First-principles data

crystal	space group	case	method	remark	result
Sc4Ir2Rh	R-3m	(10-11) surface, 7.6 Å film	DFT-r2SCAN	-	electronic density of states near the Fermi level (within about 0.2 eV) 0.679 states/eV per atom
stannite CuZn<sub>2</sub>InS<sub>4</sub>	I-42m, tetragonal	Ga<sub>Zn</sub> defect, substituted fraction x = 1/8	DFT-r2SCAN	-	a 5.475 Å; c 11.02 Å; average distance from the impurity site to the 4 nearest atoms 2.397 Å; per-atom volume change ΔV/V<sub>0</sub> 1.348 %
CaScZnGa (110)	F-43m, cubic	7.3 Å slab	r2SCAN+SOC	-	electronic density of states near the Fermi level (within about 0.2 eV) 0.573 states/eV per atom
Ca<sub>2</sub>Pd<sub>2</sub>Bi (010)	C2/c, monoclinic	5.6 Å slab	DFT-HSE06	-	calculated energy band gap 0.00 eV
SnGe<sub>2</sub>As<sub>4</sub>	P-42m, tetragonal	In<sub>Ge</sub> defect, substituted fraction x = 1/8	TM	doubtful: it includes the strain energy of another functional's geometry	energy of substitution 0.14 eV
WMoSiGe<sub>3</sub>	Cm, monoclinic	neutral Vac<sub>W</sub> defect, calculated in a cell of 36 atoms	r2SCAN+SOC	-	electronic density of states near the Fermi level (within about 0.4 eV) 0.171 states/eV per atom
AgBi<sub>2</sub>SbTe<sub>4</sub>	I4/mmm, tetragonal	-	DFT-HSE06	-	calculated energy band gap 0.00 eV
Cr<sub>2</sub>Rh<sub>5</sub> (001)	C2/c, monoclinic	10.1 Å slab	DFT-PBEsol	-	electronic density of states near the Fermi level (within about 0.2 eV) 1.254 states/eV per atom; spin polarization P close to the Fermi level 10.53 %; largest local spin magnetic moment μ<sub>spin</sub> 2.278 μB
Y<sub>3</sub>Pt<sub>12</sub>Sn	P4/mmm, tetragonal	neutral Sn<sub>i</sub> defect, 32-atom cell, μ<sub>i</sub> = μ<sub>i</sub>(pure element)	SOGGA11	doubtful: it includes the strain energy of another functional's geometry	ΔE<sub>f</sub> 2.16 eV
BaCaAu<sub>2</sub>	Fm-3m, cubic	-	MS0	-	electronic density of states near the Fermi level (within about 0.2 eV) 0.625 states/eV per atom; avg. Fermi velocity v<sub>F</sub> 6.007 10⁵ m/s
Cs2TlH3F6	C2/m	-	optPBE-vdW	doubtful	reciprocal of the direction-averaged inverse hole effective mass 4.357 m_0
Ag4Zn5	-	(100) film, about 8 Å thick ({110} on the underlying cubic axes), with Au for the outermost Ag	DFT-HSE06	-	calculated energy band gap 0.00 eV
In<sub>2</sub>Ga<sub>2</sub>S<sub>3</sub>Te	P3m1, trigonal	-	r2SCAN+D3(BJ)	-	calculated largest spacing between adjacent energy levels near the Fermi level 0.748 eV; calculated E<sub>LUMO</sub> − E<sub>HOMO</sub> 0.748 eV
TaVGa	Imma, orthorhombic	-	r2SCAN+SOC	-	electronic density of states near the Fermi level (within about 0.4 eV) 0.694 states/eV per atom
HfZrSeTe<sub>3</sub>	P1, triclinic	-	rVV10	-	electronic density of states near the Fermi level (within about 0.4 eV) 0.260 states/eV per atom
Ni<sub>2</sub>H	P-3m1, trigonal	-	DFT-PBEsol	-	volume per atom 7.6 Å³/atom
Mg2Ir3Zn3	Amm2	Co substituting for Ir (site 2 of 2), 1 in 9	BLYP	-	electronic density of states near the Fermi level (within about 0.4 eV) 0.551 states/eV per atom; spin polarization P close to the Fermi level -18.75 %; net spin magnetization integrated over the cell 1.15 μB; largest local spin magnetic moment μ<sub>spin</sub> 1.190 μB
Y<sub>4</sub>AsPSe<sub>2</sub>	P2/m, monoclinic	neutral Vac<sub>P</sub> defect, 32-atom cell, μ<sub>i</sub> = μ<sub>i</sub>(pure element)	PET-OMat-S (machine-learned potential)	-	ΔE<sub>f</sub> 4.09 eV
YTl<sub>2</sub>InBr<sub>6</sub>	R3, rhombohedral	Cd<sub>Tl</sub> defect (site 2 of 2), substituted fraction x = 1/6	DFT-PBEsol	-	energy of substitution 1.49 eV
YRuZn2	I4/mmm	Ga substituting for Zn, 1 in 16	DFT-PBEsol	-	electronic density of states near the Fermi level (within about 0.4 eV) 0.388 states/eV per atom
HfTaSn<sub>2</sub>S<sub>8</sub>	C2/m, monoclinic	Bi<sub>Sn</sub> defect, substituted fraction x = 1/4	OFR2	doubtful: it includes the strain energy of another functional's geometry	energy of substitution 1.38 eV
Al<sub>2</sub>SiO<sub>5</sub>	Pnnm, orthorhombic	Bi<sub>Si</sub> defect, substituted fraction x = 1/4	rVV10	doubtful	net spin magnetization integrated over the cell 0.500 μB; largest local spin magnetic moment μ<sub>spin</sub> 0.095 μB
Sc<sub>2</sub>Sb	-	(101)-cut slab, thickness ~7 Å, Y replacing the outermost Sc atoms	DFT-PBEsol	-	electronic density of states near the Fermi level (within about 0.2 eV) 1.727 states/eV per atom
CaScHf<sub>2</sub>N<sub>4</sub> (110)	Imma, orthorhombic	6.9 Å slab	DFT (LDA)	-	work function φ 2.33 eV
Ti2PdN	P63/mmc	-	PET-MAD-S 1.6 (machine-learned potential)	-	formation energy per atom -1.30 eV/atom
Zr<sub>3</sub>Ti<sub>3</sub>Ta<sub>2</sub>N<sub>2</sub>	Fmmm, orthorhombic	-	DFT-HSE06	-	volume per atom 16.1 Å³/atom
Fe<sub>6</sub>NiGaN<sub>2</sub>	Fm-3m, cubic	neutral Vac<sub>Ni</sub> defect, 40-atom cell, μ<sub>i</sub> = μ<sub>i</sub>(pure element)	DFT-PBEsol	-	ΔE<sub>f</sub> 1.08 eV
tetragonal Ag2CuSnSe4	I-4	(100) surface, 11.7 Å thick	DFT-HSE06	doubtful: it includes the strain energy of another functional's geometry	γ<sub>surf</sub> 0.39 J m⁻²
CsPdBr3	C2/c	(110) surface, 6.3 Å film	N12	doubtful: it includes the strain energy of another functional's geometry	γ<sub>surf</sub> 0.05 J m⁻²
Rb<sub>2</sub>NaAs	P6<sub>3</sub>/mmc, hexagonal	-	DFT-PBEsol	-	formation energy per atom -0.33 eV/atom
PtNi3	I4/mmm	(100) surface, 3.6 Å film	DFT-r2SCAN	-	⟨d<sub>NN</sub>⟩ 2.429 Å; slab thickness between the outermost nuclei 2.075 Å; min. internuclear distance 2.406 Å
ScNbO4	Pnc2	-	DFT-HSE06	-	median energy of optical excitations 8.729 eV